DFT results

Li4GeCO6 (space group C2), at 16 GPa by r2SCAN (remark: doubtful) → conduction-band effective mass 1.60 m₀
Bi5SbSeTe8, sheet, +2% biaxial strain in its plane by r2SCAN → hole effective mass m_h* harmonically averaged over directions 0.704 m₀, energy relative to the unstrained structure 6.008 meV atom⁻¹, mean in-plane 2D stress (positive = tensile) 1.433 N/m
NbTaAsP (space group Imm2, #44), ε_biax = +1% in the (100) plane, all other strains zero by PBEsol (remark: doubtful: the k-mesh, or the interpolation on it, may be too coarse) → density of states within about 0.2 eV of the Fermi energy 0.150 states/eV per atom
PdCo2RuSi8 (space group Pmmm, #47), at 12 GPa by r2SCAN → density of states within about 0.4 eV of the Fermi energy 0.252 states/eV per atom
NbLiO3 (space group C2/m, #12), ε_biax = -2.25% in the (010) plane, all other strains zero by LDA → conduction-band effective mass 1.37 m₀
Bi2Y2Se3Te3 (space group Cm, #8), -1.5% equibiaxial strain in (100) by r2SCAN+D3(BJ) → hole effective mass m_h* harmonically averaged over directions 0.592 m₀, energy relative to the unstrained structure 3.918 meV atom⁻¹, mean in-plane normal stress in the tension-positive convention -1.327 GPa
MnSbS3 (space group C2/m, #12) by rev-vdW-DF2 → total magnetic moment per atom 0.00 μB per atom
GaSc3Cu2O8 (space group R-3m, #166), -1.5% equibiaxial strain in (11-20) by r2SCAN → V/N 11.3 A^3/atom
Al4B3P7 (space group Cm, #8), +1% equibiaxial strain in (001) by HSE06@PBE → calculated lowest direct band-gap energy E_dir 1.797 eV
Fe4MnTa (space group P63mc, #186) by SevenNet-0 (machine-learned potential) → ΔE_f -0.13 eV atom⁻¹
Sr2ZrTiO6 (space group Pmm2) by PBE → volumetric mass density 4.999 g/cm³, ⟨d_NN⟩ 2.094 Å, a-axis length 4.060 Å, unit cell dimension b 8.034 Å, lattice constant c 4.179 Å, mean bond length between the Sr site and its 8 nearest neighbours 2.778 Å
TiRu2Nb (space group Fm-3m, #225) by PBE → ΔE_f -0.47 eV atom⁻¹